At the HSE06 ΔSCF on r²SCAN+rVV10 geometries level, a Cl atom (in a molecule with no bond to the surface; bonded to Si; accepting an H bond from O) of intact adsorbed SiMe3Cl on amorphous Al2O3 with 7.2 OH per nm² (coverage 0.90 per nm²) (remark: not checked against measurements; one small patch, and a learned potential made the glass; the surface is metastable, as it has a lower form; at best metastable, as a reacted form is lower) shows a Cl 2p3/2 BE shift (ref. Si-bonded Cl in TMCS gas) of -0.59 eV.

According to transition-state theory on optB88-vdW//r²SCAN+rVV10 (no better than guessing on published processes), the initial uptake of bis(ethylbenzene)molybdenum after the inhibitor butanal (100 Pa; a layer with a one-molecule gap in each cell wherever it stays) on bare TiN(100) versus amorphous Al2O3 with 7.2 OH per nm² (precursor at 10 Pa) (remark: r2SCAN+rVV10 missed its lab check on sticking probabilities; first steps on ideal surfaces, not a film's selectivity; one patch of a glass that a learned potential made; the limits are for a further step that takes 1 s or no time; the slab has a lower form; this approach missed its lab check on selectivity; uptake on Al2O3 is rough; uptake on TiN(100) is rough) has a lower limit of the base-10 logarithm of the rate of uptake on TiN(100) relative to that on Al2O3 at 150 °C of -16.1, a lower limit of the base-10 logarithm of the rate of uptake on TiN(100) relative to that on Al2O3 at 250 °C of -6.9, a lower limit of the base-10 logarithm of the rate of uptake on TiN(100) relative to that on Al2O3 at 350 °C of -5.2, a log10(r_TiN(100)/r_Al2O3) upper bound (150 °C) of -9.1, a log10(r_TiN(100)/r_Al2O3) upper bound (250 °C) of -4.1 and a log10(r_TiN(100)/r_Al2O3) upper bound (350 °C) of -0.7.

At the ωB97M-V/SMD//B3LYP-D4 with no outer waters level, the aqueous conversion of [Zn(C4H4NO2)(H2O)5]⁺ (octahedral, singlet, ligand bound by 1 amide N) to [Zn(C4H4NO2)(H2O)4]⁺ (trigonal bipyramidal, singlet, ligand bound by 1 amide N) (balanced by liquid water; ligand, in any protonation state: succinimidate) (remark: not checked against measurements) shows a standard-state Gibbs free energy change (25 °C) of 5.5 kJ/mol.

At the harmonic transition-state theory on optB88-vdW//rev-vdW-DF2 level, CH3CHOH* → CH2CHOH* + H* on Cu(111) (remark: the same calculation in rev-vdW-DF2 missed its lab check on barriers) shows a log₁₀ of the forward rate constant kf (s⁻¹) at 200 °C of 6.9, a log₁₀ of the forward rate constant kf (s⁻¹) at 300 °C of 8.2, a log₁₀ of the forward rate constant kf (s⁻¹) at 400 °C of 9.1 and a 300 °C reverse rate constant per site at unit coverages, log10(k/s⁻¹) of 6.7.

At the PBE0-D3(BJ) level, the gas-phase reaction BiCl2(OSiMe3) → BiCl2 + OSiMe3 (remark: not checked against measurements) shows a BDE at 298 K of 312.3 kJ/mol and an entropy change of the reaction at 298 K and 1 bar of 184 J/(mol K).

At the HSE06 level, an O vacancy near the interface between monoclinic HfO2(001) and amorphous SiO2, HfO2 on top (interface 2, 1.7 Å deep in monoclinic HfO2, 3 bonds to Hf) (remark: one site in one model) shows a net spin polarization N↑ − N↓ in charge state +1 of 1 Bohr magnetons, a d_min(Hf–Hf) across the vacancy, q = +1 of 3.61 Å and a maximum Hirshfeld spin moment on a single atom (Hf), charge state +1 of 0.29 Bohr magnetons.

According to rev-vdW-DF2 on r²SCAN+rVV10 geometries, one H2 molecule in porous organosilicate glass (SiCOH) with two methyl groups to three Si (modelled as Si27C18O45H54) (remark: not checked against measurements; the glass is a bond-switching model) has an insertion energy at the most favorable site (from the gas phase, negative when bound, median across 5 cells) of -0.10 eV.

At the HSE06 on r²SCAN geometries level, an O atom (bonded to 2 In, 1 Ga and 1 Zn; 3.99 Å from the defect) at an O vacancy holding one H (charge +1; as H on metal; the missing O was bonded to 1 In and 3 Zn; nearest metals Zn at 2.0 Å, Zn at 2.1 Å, Zn at 2.4 Å, In at 2.5 Å and In at 3.0 Å) in a-InGaZnO (In:Ga:Zn = 3:1:1) (remark: such values missed their lab check; a learned potential made the glass) shows a ¹⁷O NMR quadrupolar coupling parameter C_Q of 2.38 MHz.

According to ωB97M-V/SMD//B3LYP-D4 with no outer waters, the aqueous conversion of [Zr(C2F3O2)(OH)3(H2O)2] (distorted octahedral, singlet, ligand bound by 1 carboxyl O) to [Zr(C2F3O2)(OH)3(H2O)3] (pentagonal bipyramidal, singlet, ligand bound by 1 carboxyl O) (balanced by liquid water; ligand, in any protonation state: trifluoroacetate) (remark: not checked against measurements) has a standard-state Gibbs free energy change (25 °C) of 37.7 kJ/mol.

According to r²SCAN, Cs interstitial in carbon-doped oxide (SiCOH) with CH3:Si = 2:3 (EF = Eg/2 above the VBM) (remark: not checked against measurements; the glass is a bond-switching model) has a preferred charge state of 1 e.

At the HSE06 on r²SCAN+rVV10 geometries level, wurtzite GaN doped with 50% Er on the cation sites (0 GPa, one Ga24Er24N48 quasirandom supercell, lowest of the unconstrained ferroelectric switching paths found, 48 formula units) (remark: not checked against measurements; the saddle is unconfirmed) shows a polarisation switching barrier of 44.7 meV per formula unit.

At the ωB97M-V/SMD//B3LYP-D4 level, the second transition state of Si-O bond breaking during aqueous etching of SiO2 with HF (modeled by the Si(OSiH3)2Cl-OSiH3 cluster) (3 further explicit waters, etchant at 1 mol/L, associative path; at this point: H transfer) shows a WBI(Si–O_leaving) of 0.43, an intrinsic atomic orbital partial charge on the central silicon atom of 1.81 e and a charge of the departing O atom in the intrinsic atomic orbital basis of -0.88 e.

According to ωB97M-V//r²SCAN+rVV10, the reaction ZnBr2* → Zn vacancy + ZnBr2(g) at a top Zn atom (originally bonded to 4 F and 1 O) on fluorinated wurtzite ZnO(10-10), with 11.9 F per nm² (1.34 nm² cell) (remark: not checked against measurements; a state may be metastable; the surface is metastable, as it has a lower form) has an E_des(etch product) of 2.28 eV.

According to r²SCAN+rVV10, the reaction O-H* + HfCp(OMe)3 → O-Hf(OMe)3* + CpH (HfCp(OMe)3 = (cyclopentadienyl)trimethoxohafnium) on a-MoO3 surface (4.1 OH nm⁻²) representing the native oxide of molybdenum (A = 1.46 nm² per cell) (remark: one patch of a glass that a learned potential made) has a H–C separation at the saddle point for the bond that forms of 1.31 Å, a Hf–O separation at the saddle point for the bond that forms of 2.11 Å, a dTS(O–H) of the bond cleaved in the reaction of 1.34 Å and a lower bound on ν_imag of the transition state of 913 cm-1.

According to r²SCAN-D4/SMD//B3LYP-D4, Si–N bond cleavage by aqueous NH2O⁻ in the silicon nitride cluster model Si(OH)3-NHSiH3 (3 additional explicit water molecules, 1 M etchant, associative mechanism) (remark: this method missed its lab check; the change with temperature is unreliable; ωB97M-V's Si-N barriers are far below those from measured etch rates) has a log10 k (Eyring, per bond, k in s⁻¹, 80 °C, 1 M etchant) of 5.2.

According to transition-state theory on optB88-vdW//r²SCAN+rVV10, tetrakis(dimethylamido)hafnium adsorbed on a full inhibitor layer of iodoethane (bound by EtI → C2H4* + I* + ½ H2; 2.5 per nm²), less one molecule per cell, on pristine Ru(0001) (in-plane cell area 1.57 nm², pressure of the gas 10 Pa) (remark: not checked against measurements; the inhibitors move aside, over an unknown barrier; with estimated vibrations) has a base-10 logarithm of the equilibrium fractional coverage of the intact adsorbate at 250 °C, without reactions of -10.8.

According to CCSD(T)//ωB97X-D3(BJ), the F⁻ + CF2CI⁺ ion-pair channel of gas-phase C2F3I under electron impact (parent molecule: trifluoroiodoethylene) (remark: not checked against measurements) has a thermochemical reaction threshold ΔE(0 K) of 10.33 eV.

At the r²SCAN level, a Zn atom (neighbours O at 1.88, 1.91, 2.09 and 2.18 Å; nearest metal Ga at 2.90 Å; 5.64 Å from the defect) at an O vacancy holding one H (charge 0; as H on metal; the missing O was bonded to 1 In and 2 Ga; nearest metals In at 2.0 Å, Zn at 2.2 Å, In at 3.1 Å, Ga at 3.2 Å and Ga at 3.2 Å) in a-InGaZnO (In:Ga:Zn = 2:3:1) (remark: not checked against measurements; a learned potential made the glass; the isotropic part lacks core polarization; this form is never the stable one in HSE06) shows a contact hyperfine coupling to the Zn-67 nucleus of 27.9 MHz, a principal ⁶⁷Zn hyperfine coupling constant of smallest magnitude of 17.4 MHz, a principal value of A(⁶⁷Zn) with the second-largest magnitude of 26.8 MHz and a principal ⁶⁷Zn hyperfine coupling constant of largest magnitude of 39.5 MHz.

According to scalar-relativistic r²SCAN, an isolated Hg⁰–Tl⁰ atom pair (zero of energy at infinitely separated atoms, lowest electronic state obtained) (remark: not checked against measurements) has a V(r = 1 Å) of 407.8 eV and a V(r = 1.1 Å) of 263.5 eV.

At the CCSD(T)//ωB97X-D3(BJ) level, the gas-phase dissociative electron attachment e⁻ + Cu(OEt) → Cu + OEt⁻ (remark: not checked against measurements) shows a thermochemical reaction threshold ΔE(0 K) of 1.07 eV.

At the r²SCAN level, a Zn atom (bonded to 4 O; 2.42 Å from the defect) at interstitial H (charge -1; as H on metal; nearest metals Ga at 1.6 Å, Ga at 2.4 Å, Zn at 2.4 Å, Zn at 2.9 Å and In at 3.2 Å) in a-InGaZnO (In:Ga:Zn = 5:1:6) (remark: such values missed their lab check; a learned potential made the glass; usually not the lowest form at this charge) shows a ⁶⁷Zn NQCC (C_Q) of 10.4 MHz and an EFG tensor asymmetry of 0.74.

At the CCSD(T)//ωB97X-D3(BJ) level, gaseous CH2SiH3 (name: silylmethyl radical) shows an electron affinity E(optimized neutral) − E(optimized anion) of 1.02 eV.

According to rev-vdW-DF2, AlH2(N(CH3)3) adsorbate on the Al-terminated (110) surface of Al3Ta has a net Bader charge of the adsorbate of -0.30 e, a work-function difference between the surface with and without the adsorbate, one adsorbate per 1.4 nm² of -1.21 eV and a maximum harmonic vibrational wavenumber of the adsorbate of 3048 cm-1.

At the r²SCAN+rVV10 level, aluminum and vanadium co-doped HfO2, monoclinic P21/c polymorph, 6.25% and 6.25% of cation sites respectively (0 GPa, Hf28Al2V2O64 quasirandom supercell, single configuration) shows a direction-averaged clamped-strain static permittivity of 20.0, a lowest principal low-frequency permittivity at constant strain, electronic plus ionic of 15.2, an ε2^S (static, ε1^S ≤ ε2^S ≤ ε3^S, principal values) of 22.0 and a highest principal static relative permittivity at constant strain of 22.8.